First-principles data

formula	symmetry	system	functional	remark	result
gaseous RuCl(NH2)⁺	-	cation of: amidochlororuthenium	ωB97M-V//ωB97X-D3(BJ)	-	ground-state spin multiplicity 4
polar orthorhombic ZrO2	-	Ti at the Zr position, dopant-favourable growth limit, (Δμ_Ti, Δμ_Zr) = (-7.83, -8.99) eV with respect to the elements	r²SCAN with HSE06 band edges	not checked against measurements	formation energy with Fermi level at valence band top (charge +2) -1.17 eV; formation energy with Fermi level at valence band top (charge 0) 0.59 eV; formation energy with Fermi level at valence band top (charge -1) 4.61 eV; formation energy with Fermi level at valence band top (charge -2) 9.45 eV; formation energy with Fermi level in mid gap 0.59 eV
Rh	Fm-3m	freestanding 1.1-nm-thick (111)-oriented thin film, thickness: 5 atomic layers, top-side adsorbate: ordered O at 8 atoms/nm², temperature: 300 K, transport direction: [10-1]	r2SCAN	not checked against measurements; magnetic here, unlike the bulk, perhaps spuriously; functionals differ widely on its moments	ballistic conductance per width (Fermi level shifted by -0.2 eV) 22.8 G₀/nm; ballistic conductance per width (Fermi level shifted by -0.1 eV) 22.1 G₀/nm; ballistic conductance per width (Fermi level shifted by +0.1 eV) 20.6 G₀/nm; ballistic conductance per width (Fermi level shifted by +0.2 eV) 19.1 G₀/nm
amorphous InGaZnO_x (In/Ga/Zn molar ratio 1/3/6)	-	O atom (bonded to 1 In, 1 Ga and 2 Zn; 3.81 Å from the defect) at interstitial H (charge -1; as a hydroxyl; nearest metals Zn at 2.5 Å, Ga at 2.5 Å, In at 2.6 Å, Zn at 2.6 Å and Zn at 2.9 Å)	HSE06 on r²SCAN geometries	such values missed their lab check; a learned potential made the glass; metals trap two of the electrons, and in HSE06 such forms are almost never as stable as charge +1; includes a lasting rearrangement of the glass	quadrupole coupling C_Q of ¹⁷O 3.26 MHz
bare 2×2-reconstructed Si(111) containing adatoms and rest atoms, following hydrogen adsorption to 15.6 × 10¹⁴ cm⁻²	-	in-plane supercell area: 1.53 nm2	r²SCAN+rVV10	a rebuilt layer, which a real surface needn't reach	mean Bader charge (added H bonded to 1 Si) -0.67 e; mean H-Si bond length (added H bonded to 1 Si) 1.488 Å
Sn (single atom) / free-standing pristine 1L 1T-HfS2	-	-	HSE06+rVV10 on r²SCAN+rVV10 geometries	not checked against measurements; assumes that the spin changes freely	barrier to pass through the sheet from where it lands 4.15 eV
amorphous InGaZnO4 quenched at 3 K/ps	-	Ga atom (with a share of the trapped electrons; neighbours O at 1.88, 1.93 and 1.94 Å; nearest metal Zn at 2.40 Å; 1.53 Å from the defect) at an O vacancy holding one H (charge -1; as H on metal; the missing O was bonded to 2 In and 1 Zn; nearest metals Zn at 1.4 Å, Ga at 1.5 Å, In at 2.4 Å, Zn at 2.9 Å and Zn at 3.5 Å)	LAK ΔSCF on r²SCAN geometries	not checked against measurements; a learned potential made the glass; metals trap two of the electrons, and in HSE06 such forms are almost never as stable as charge +1; without the cell's charged background, about 0.2 eV higher per unit of positive charge	core-level Ga 2p binding-energy shift (relative to its element's mean in the defect-free film) -0.37 eV
polar orthorhombic (Pca21) Hf0.5Zr0.5O2 with Al on 6.25% of the cation sites, Ce on 3.12% of the cation sites and compensating vacancies on 1.56% of the O sites	-	stress-free, one quasi-random Zr15Hf14Al2CeO63 cell, uniform polarization reversal with oxygen crossing the cation planes, through Pbcm	PBEsol	the same calculation in r2SCAN+rVV10 missed its lab check; real films switch at far lower fields	intrinsic coercive field from the path's steepest slope (forward) 14.7 MV/cm; intrinsic coercive field from the path's steepest slope (backward) 15.0 MV/cm
the gas-phase dissociative electron attachment e⁻ + CH2=CHCN → CH2CCN + H⁻	-	parent molecule: acrylonitrile	PBE0-D3(BJ)//ωB97X-D3(BJ)	not checked against measurements	thermochemical threshold energy at 0 K 3.68 eV
SiBr4 adsorption complex on clean Co(0001)	-	coverage 1.19 per nm², reacted: split into SiBr (on Co) and 3 × Br (on Co), 3 Br-Si bonds opened	vdW-DF2	the same calculation in r2SCAN+rVV10 missed its lab check; other products may be lower	reactive adsorption energy from the gas (negative if exothermic) -2.84 eV
dissociative electron attachment to gas-phase BCl(OH) yielding Cl⁻ and B(OH)	-	-	r²SCAN-D4//ωB97X-D3(BJ)	not checked against measurements	thermochemical threshold energy at 0 K -0.03 eV
vanadium on W's site beside C on S's site in free-standing monolayer 2H-WS2	-	-	rev-vdW-DF2	such values missed their lab check	transition level above valence band (-1/-2) 2.41 eV; transition level below conduction band (-1/-2) -0.54 eV; transition level relative to the vacuum level (-1/-2) -3.52 eV
Σ31 (651)[-111] symmetric tilt grain boundary in rock-salt TiN	-	-	r2SCAN	not checked against measurements	work of separation to the crystal's plain, relaxed faces 3.63 J/m²; work of cleaving the perfect crystal on the boundary's planes 5.87 J/m²
aqueous-phase reaction of OH⁻ with SiH2(OH)-SiH2OH (Si cluster model) that breaks the Si-Si bond	-	with 3 extra explicit water molecules and 1 M etchant, via an associative route	DLPNO-CCSD(T)/CBS//B3LYP-D4 plus ωB97M-V/SMD solvation	this method missed its lab check	Gibbs energy of the product complex relative to the separated reactants (25 °C) -140.8 kJ/mol
methylated amorphous SiO2 as a model for SiOCH, with 2.8 Si–CH3 nm⁻² and 1.4 OH nm⁻²	-	inhibitor layer of ethanol (bound by EtOH → C2H5O* + H*, opening a bond of the surface), 1.45 nm² periodic slab model	optB88-vdW//r²SCAN+rVV10	r2SCAN+rVV10 missed its lab check on layers' densities and losses; one patch of a glass that a learned potential made; sensitive to the site; the slab may have a lower form; this layer may not form	saturation coverage (until sites run out or further molecules gain over 0.8 eV less than the first) 3.4 molecules per nm²
bare W(110) versus amorphous Si3N4 with surface densities of 4.3 nm⁻² NH2 and 4.3 nm⁻² NH	-	initial uptake of SiH2I2 with no inhibitor, precursor partial pressure 10 Pa	transition-state theory on rev-vdW-DF2//r²SCAN+rVV10 (no better than guessing on published processes)	this method missed its lab check on sticking probabilities; first steps on ideal surfaces, not a film's selectivity; one patch of a glass that a learned potential made; the slab has a lower form; this approach missed its lab check on selectivity; uptake on W(110) may be too high	log10 of the uptake rate on W(110) over that on Si3N4 (250 °C) 2.2; log10 of the uptake rate on W(110) over that on Si3N4 (400 °C) 3.1; log10 of the uptake rate on W(110) over that on Si3N4 (550 °C) 3.5
amorphous AlN	-	reaction Al-N + HBr → Al-Br + H-N of one molecule with one Al-N bond, at one 1.86 Å bond picked for a low transition state, with the attacked Al bonded to 4 N, and the leaving N to 4 Al at angles of 86°, 107° and 162° to the bond	r²SCAN+rVV10	a learned potential made the glass; other bonds change too; the molecule falls apart with no barrier; the attacked bond doesn't fully break	zero-point correction to the reaction energy (from the free gas and the empty glass) 0.16 eV
Mo(110), with half a layer of O in threefold hollows (2×1)	-	Cl atom (in Cl3Hf; bonded to Hf, and to Mo of the surface) of the adsorbed product of the step HfCl4 → HfCl3* + Cl*, coverage 0.89 per nm²	r²SCAN ΔSCF on r²SCAN+rVV10 geometries	its lab check passed, but had no case like this; the product may have lower forms	core-level Cl 2p3/2 binding energy (from the Fermi level, calibrated to one measured line) 199.13 eV
anatase TiO2 with 1 Al for Ti and 1 Cl for O in 16 formula units	-	lowest arrangement found, stress-free, space group P1	r²SCAN+rVV10	not checked against measurements	effective coordination number of Al 5.1; largest displacement of Al from its ideal site 0.19 Å; largest displacement of O from its ideal site 0.34 Å; largest displacement of Cl from its ideal site 0.69 Å
AbA/CaC/AcA polytype of 3-layer MoS2	-	anion positions in capital letters, lowest atomic plane first	r²SCAN+rVV10	not checked against measurements	mean electrostatic potential at layer 2's atoms minus layer 1's (from the bottom) 61.4 mV; electron transfer upward from layer 1 to layer 2 -1.78 ×10¹² cm⁻²; mean electrostatic potential at layer 3's atoms minus layer 2's (from the bottom) -7.4 mV; electron transfer upward from layer 2 to layer 3 0.10 ×10¹² cm⁻²
host Al-O bond close to the interface of an amorphous HfO2 film on amorphous Al2O3	-	1.3 Å into the amorphous Al2O3 from interface 1, total charge 0, reaction: Al-O + H2 → Al-H + H-O	r²SCAN + transition-state theory with a kT/h prefactor	one path at one site in one model; the bonds that change differ from those named; not checked against measurements	log10 of the zero-point-corrected forward rate per second (at 125 °C) -3.8; log10 of the zero-point-corrected forward rate per second (at 400 °C) 3.2; log10 of the zero-point-corrected reverse rate per second (at 125 °C) 9.3; log10 of the zero-point-corrected reverse rate per second (at 400 °C) 11.0
rutile TiO2 with 2 Al for Ti and 1 Mo for Ti in 8 formula units	-	lowest arrangement found, stress-free, space group Imm2, the ideal rutile cell's axes a ≤ b	PBEsol	not checked against measurements; the cell is polar, so this may be a frozen ferroelectric's response; undoped rutile TiO2 comes out much too soft; includes local shifts around the defects	ionic polarization from formal charges 5.4 μC/cm²
bare Cu(111) surface	-	RuO4 adsorbed, 0.88 nm² periodic slab model	transition-state theory on optB88-vdW//r²SCAN+rVV10	not checked against measurements	Arrhenius activation energy of molecular desorption (250 °C) 2.63 eV; log10 of the rate constant of molecular desorption in s⁻¹ (150 °C) -14.5; log10 of the rate constant of molecular desorption in s⁻¹ (250 °C) -8.4; log10 of the rate constant of molecular desorption in s⁻¹ (350 °C) -4.4; log10 of the rate constant of molecular desorption in s⁻¹ (450 °C) -1.5
Al adatom on Al-terminated fluorite PtAl2(111)	-	unreconstructed surface, lowest-energy termination	PBEsol	the same calculation in r2SCAN missed its lab check on pure metals' adatoms	migration barrier 0.93 eV; activation energy of diffusion, formation plus migration (stoichiometric crystal at 300 °C) 1.19 eV